Calculated properties

* intermetallic MnRu (Pm-3m, no. 221): r2SCAN meta-GGA Mn magnetic moment 3.41 μ_B, Ru magnetic moment -0.26 μ_B
* Fr2Li2P2S6 (C2/m, no. 12): r2SCAN+rVV10 E above hull 22 meV per atom, calculated density 3.56 g cm⁻³, SOC-corrected formation energy -1.040 eV atom⁻¹
* lanthanum yttrium magnesium nitride LaY2MgN (P4/mmm, no. 123): r2SCAN meta-GGA (remark: metallic, and in good metals electrons carry most of the heat) K/G 1.51, longitudinal wave speed cL 5.20 km/s, transverse speed of sound 3.08 km/s, Debye sound velocity vD 3.41 km/s, Debye temperature TD 348 K, minimum lattice thermal conductivity κ_min 0.74 W/(m·K)
* β-DyAl3 (R-3m, no. 166): r2SCAN meta-GGA plasma frequency ωp 3.93 eV, square root of the mean-square Fermi velocity 6.60 ×10⁵ m/s, bulk resistivity × electron mean free path 22.4 ×10⁻¹⁶ Ω m², minimum plasma energy ħω_p 3.84 eV, largest principal value of ωp 4.10 eV, resistivity × MFP along the best axis 21.1 ×10⁻¹⁶ Ω m²